First-principles data

Q: What does r2SCAN give for Mg2SbH (space group P21/m)?
A: The electron DOS mass mde is 1.2 m_e, the conduction-band effective DOS at room temperature is 3.4e+19 per cm³, the splitting between the lowest and second-lowest conduction bands is 0.00 eV, the effective mass (holes) is 0.37 m_e, the hole DOS effective mass is 0.97 m_e and the effective density of states in the valence band at room temperature is 2.4e+19 per cm³.

Q: What does r2SCAN give for Cs2AlF6 (space group Fm-3m)?
A: The electron DOS mass mde is 27 m_e, the conduction-band effective DOS at room temperature is 3.6e+21 per cm³, the hole DOS effective mass is 29 m_e, the effective density of states in the valence band at room temperature is 3.9e+21 per cm³, the energy separation to the next valence band of the same spin is 0.00 eV and the E_VBM − E_VBM(opposite spin) is 0.33 eV.

Task: estimate the r2SCAN result for Ca3Al2P4 (space group Pnnm).
Answer: electron DOS mass mde 0.64 m_e, conduction-band effective DOS at room temperature 1.3e+19 per cm³, splitting between the lowest and second-lowest conduction bands 0.10 eV, effective mass (holes) 0.54 m_e, hole DOS effective mass 0.99 m_e and effective density of states in the valence band at room temperature 2.5e+19 per cm³

Task: estimate the r2SCAN+U result for rhombohedral double perovskite Sr2CrOsO6.
Answer: electron DOS mass mde 4.9 m_e, conduction-band effective DOS at room temperature 2.8e+20 per cm³, separation between the lowest conduction band and the next one of the same spin 0.00 eV, absolute energy difference between the majority- and minority-spin conduction band edges 1.11 eV, effective mass (holes) 2.1 m_e and hole DOS effective mass 4.3 m_e

Q: What does r2SCAN+U give for Mo2P4O15 (space group P21)?
A: The electron DOS mass mde is 16 m_e, the conduction-band effective DOS at room temperature is 1.6e+21 per cm³, the separation between the lowest conduction band and the next one of the same spin is 0.01 eV, the hole DOS effective mass is 20 m_e, the effective density of states in the valence band at room temperature is 2.2e+21 per cm³ and the energy separation to the next valence band of the same spin is 0.10 eV.

Task: estimate the r2SCAN+rVV10 result for KNaPaTe3 (space group P21/m).
Answer: electron DOS mass mde 12 m_e, conduction-band effective DOS at room temperature 1e+21 per cm³, separation between the lowest conduction band and the next one of the same spin 0.04 eV, hole DOS effective mass 22 m_e, effective density of states in the valence band at room temperature 2.6e+21 per cm³ and energy separation to the next valence band of the same spin 0.02 eV

Task: estimate the r2SCAN+rVV10 result for CH5PO3N2 (space group P-1).
Answer: electron DOS mass mde 2.9 m_e, conduction-band effective DOS at room temperature 1.2e+20 per cm³, splitting between the lowest and second-lowest conduction bands 0.21 eV, effective mass (holes) 3.4 m_e, hole DOS effective mass 6.2 m_e and effective density of states in the valence band at room temperature 3.9e+20 per cm³

Q: What does r2SCAN+rVV10 give for Rb2Nb2P2S11 (space group P21/m)?
A: The electron DOS mass mde is 3.8 m_e, the conduction-band effective DOS at room temperature is 1.9e+20 per cm³, the splitting between the lowest and second-lowest conduction bands is 0.00 eV, the effective mass (holes) is 5.1 m_e, the hole DOS effective mass is 6.5 m_e and the effective density of states in the valence band at room temperature is 4.1e+20 per cm³.